Simulation summary

At the RPBE//r2SCAN+rVV10 level, the reaction GaCH3(g) → GaCH3* (adsorption of a growth species) on H-terminated GaN(0001̄) (75% H coverage of the top-layer atoms, lateral cell area 1.05 nm²) (remark: not checked against measurements) shows a ΔE_ads (negative when energetically favorable) of -0.45 eV.